formula & symmetry & system & method & remark & result \\
\hline
wurtzite aluminum nitride & - & yttrium-vacancy pair (Y$_\text{Al}$–Va$_\text{N}$), charge +2, spin 1/2, about Cs symmetry, nucleus: Al with 4 N at 1.86 to 1.91 Å, 2.92 Å from the atom with the most spin, mean of 2 alike & hybrid DFT (HSE06) & the isotropic part lacks core polarization & isotropic hyperfine parameter a for ²⁷Al 8.53 MHz; ²⁷Al anisotropic hyperfine constant b (A∥ = a + 2b) 0.69 MHz \\
the aqueous cleavage of the Ge-O bond of Ge(OH)3-OGe(OH)3 (a cluster model of GeO2) by acid hydrolysis with H3O⁺ & - & 1 further explicit water, etchant at 1 mol/L, associative path & LC-ωPBE-D3(BJ)/SMD//B3LYP-D4 & this method missed its lab check; with so few waters the separated reactants lie too high, so the etchant seems too reactive & free energy of the pre-reaction complex with respect to the isolated reactants at 25 °C 19.6 kJ mol⁻¹; Gibbs free energy change at 25 °C from the separated reactants to transition state 1 (Ge-O bond-forming step) 33.8 kJ mol⁻¹; ΔG(INT1, adduct) at 25 °C relative to separated reactants 32.3 kJ mol⁻¹; ΔG(separated reactants → TS2) at 25 °C (H transfer) 48.8 kJ mol⁻¹; second-intermediate free energy referenced to the free reactants (adduct, 25 °C) 40.3 kJ mol⁻¹; free energy of the third transition state (Ge-O bond breaking with hydrogen transfer) with respect to the isolated reactants at 25 °C 55.0 kJ mol⁻¹ \\
hafnon (hafnium silicate) & - & silicon-silicon pair (Si$_\text{Hf}$–Si$_\text{Hf}$), charge +3, spin 3/2, about C1 symmetry, nucleus: O with 1 Si at 1.71 Å and 1 Hf at 2.33 Å, 3.05 Å from the atom with the most spin & r2SCAN on HSE06 geometries & - & C$_{Q}$(¹⁷O) -12.5 MHz; integrated spin magnetization in the atom's Voronoi volume 0.806 electrons \\
α-AlF3(01-12) at its sixfold site & - & ligand transfer F* + B(CH3)3 → CH3* + BF(CH3)2, which hands CH3 to a top Al atom (originally bonded to 6 F), 1.92 nm² cell & ωB97M-V//r2SCAN+rVV10 & not checked against measurements & ΔE$_{min}$ of the bound states found relative to the separated reactants -1.00 eV; ΔE from the most strongly bound state found to the isolated products 1.46 eV \\
one niobium atom on an unsupported 1H-phase MoTe$_{2}$ monolayer with one tellurium vacancy on the upper side & - & - & HSE06+rVV10 on r2SCAN+rVV10 geometries & not checked against measurements; the top is a crossing of two electronic states; from below, a trap on the path costs more to leave; assumes that the spin changes freely; leaving the opening costs more; this method shows no barrier at that structure & penetration barrier from below, relative to the landing site -0.13 eV \\
theta-alumina & - & fluorine-gallium pair (F$_\text{O}$–Ga$_\text{Al}$), charge 0, spin 1/2, on the Al site with 4 O at a mean 1.77 Å and the O site with 3 Al at a mean 1.83 Å, about Cs symmetry, nucleus: F with 2 Al at 1.85 Å, part of the defect, 2.21 Å from the atom with the most spin & PBEsol on HSE06 geometries & this charge is never the stable one & integrated spin magnetization in the atom's Voronoi volume 0.112 electrons \\
hafnium oxide (HfO$_{2}$) & Pca2$_{1}$ & carbon-hydrogen pair (C$_\text{O}$–H$_\text{i}$), charge +3, at a 3-fold site of O, C1 symmetry, local vibrational mode: the 5th highest of 5, mainly a stretch of O-C & DFT (r2SCAN) & its lab check passed, but had no case like this & harmonic vibrational frequency 883 cm^-1; ω$_{harm}$ (defect H → D) 867 cm^-1; harmonic wavenumber ν̃ with the defect's carbon-12 atom replaced by carbon-13 862 cm^-1; harmonic wavenumber after ¹⁶O → ¹⁸O isotopic substitution of one oxygen atom 1.46 Å from the defect's carbon 870 cm^-1 \\
the reaction CH3CH2OH* → CH3CHOH* + H* on Mo(110) precovered with 2.3 acac per nm² & - & 1.75 nm² cell, acac: acetylacetonate & RPBE//rev-vdW-DF2 & the layer has a lower arrangement that the search missed & reverse barrier height, E$_{b}$,rev, from products at infinite separation on the surface 0.82 eV \\
Wulff-shaped particle of rock salt (Fm-3m) GaN & - & chemical potential of water -1.5 eV, referenced to the energy of a free H2O molecule at 0 K, from bulk and surface energies alone & PBEsol on r2SCAN+rVV10 geometries & the same calculation in r2SCAN+rVV10 missed its lab check; rough under about 2 nm & equivalent sphere diameter below which it is more stable than the wurtzite (P63mc) phase (at that phase's density) 1.1 nm \\
anatase titanium dioxide & I4$_{1}$/amd & copper atom occupying a titanium lattice site, net spin moment: 2 μB for charge -1, 1 μB for charge -2 & DFT (r2SCAN) & the carrier changes its orbital on the way; the host also self-traps holes; such barriers missed their lab check, and real ones can be far lower & E$_{b}$ (Marcus), hole capture, q = -2 0.10 eV \\
elementary step CH$_{3}$CH(CH$_{3}$)NCHCH$_{3}$* → CH$_{3}$CH(CH$_{3}$)NCCH$_{3}$* + H* at the Co/Si-terminated (110) surface of CoSi$_{2}$ & - & - & r2SCAN+rVV10//rev-vdW-DF2 & not checked against measurements & Δ$_{r}$E for separately adsorbed species -0.23 eV \\
α-cristobalite SiO$_{2}$(101) with a single-silanol density of 4.9 nm⁻² & - & band of the O-H stretch of hydrogen-bonded OH bonded to Si (one mode per cell) at the reacting site before the step O-HfCl3* + glycol → O-HfCl2(OCH2CH2OH)* + HCl (earlier: HfCl4 binds at O-H and loses Cl as HCl), supercell cross-section 1.6 nm² & r2SCAN+rVV10 & such values missed their lab check in r2SCAN+rVV10 & harmonic frequency 3634 cm^-1; harmonic frequency with H replaced by D 2647 cm^-1 \\
Zn2SnO4 (P4122) with W on 12.5% of the Zn sites (3.1×10²¹ cm⁻³) & - & periodic array of neutral dopants, site beside 6 O, at the undoped r2SCAN lattice, site symmetry 2, no spin-orbit coupling & LAK on r2SCAN geometries & not checked against measurements; the Fermi level is uncertain & Fermi level relative to the conduction band minimum 1.774 eV \\
interstitial hydrogen close to the interface of SiO$_{2}$ with the (001) face of silicon (model 3) & - & d = 1.3 Å from interface 1 into a-SiO$_{2}$, bonding: 1 Si (q = +1), 1 Si (q = -1) & TASK & one site in one model; one charge is only metastable; its rebonding leaves an atom further out short of a bond; the same calculation in HSE06 missed its lab check & (+1/-1) charge transition level above the Si VBM 1.09 eV \\
Cl at an interstitial site in low-density amorphous InGaZnO$_{4}$, ρ = 4.75 g cm⁻³ & - & where at charge -1 it settles as chloride, Cl forming 2.31 Å and 2.41 Å bonds to Zn, Fermi level at the bottom of the conduction band, ½Cl$_{2}$ as the reference state & HSE06 (relaxed in HSE06) & a learned potential made the glass; not checked against measurements; one site in one model & formation energy of the defect in the -1 charge state -2.16 eV \\
pristine Pt(111) & - & C atom (in C4H10AlO; bonded to 3 H and Al) of the adsorbed product of the step AlMe2(OiPr) → AlMe(OiPr)* + Me*, coverage 0.94 × 10¹⁴ cm⁻² & RPBE ΔSCF on r2SCAN+rVV10 geometries & its lab check passed, but had no case like this; the program warned about the relaxation's electronic state; the product may have lower forms & binding energy of the C 1s photoemission line (zero at the Fermi level, calibrated using one measured line) 283.01 eV \\